First-principles data

HSE06 gives Sr on Si's site in ZrSiO4 (I41/amd) (remark: the host's gap may be too narrow) a transition level (0/-2) above E_v of 2.52 eV and a transition level (0/-2) below E_c of 3.93 eV.

harmonic transition-state theory on optB88-vdW//rev-vdW-DF2 predicts that Si3H8* → SiH3SiH2SiH2* + H* on the Si-terminated CoSi2(111) surface with 3.6 CO/nm² preadsorbed (1.12 nm² of surface per periodic cell) (remark: the same calculation in rev-vdW-DF2 missed its lab check on clean surfaces' barriers) has a log10 of the forward rate constant in s⁻¹ at 200 °C of 4.9, a log10 of the forward rate constant in s⁻¹ at 300 °C of 6.1, a log10 of the forward rate constant in s⁻¹ at 400 °C of 6.9, a base-10 logarithm of the per-site reverse rate constant in s⁻¹ at 300 °C and unit coverages of 3.8 and a log10 of the reactive sticking coefficient at 300 °C, neglecting site blocking by the layer of -5.3.

r2SCAN on r2SCAN+rVV10 geometries predicts that an N atom (bonded to 2 C and Mo, and to Ru of the surface) of intact adsorbed Mo(NtBu)2(NMe2)2 on bare Ru(0001) (coverage 0.63 per nm²) (remark: partly dissociated, with a bond stretched by over 18%) has a ground-state partial charge on N from Bader analysis of -1.13 e, a N Bader charge (core-hole state, incl. hole charge) of -1.15 e and a gain in QTAIM electron population of the adsorbate due to the core hole (exaggerates the charge transfer) of 0.71.

HSE06 predicts that a Be(Si)-Ga(Si) pair in 4H-carborundum (lowest-energy configuration for each charge state) (remark: the spin is unsure; the pair may not be bound; not checked against measurements) has a double acceptor level (-1/-2) above E_v of 1.00 eV, a pressure coefficient of the energy separation from the VBM up to the (-1/-2) level of 3 meV/GPa and a pressure derivative of the (-1/-2) level depth below the conduction-band minimum of 0 meV/GPa.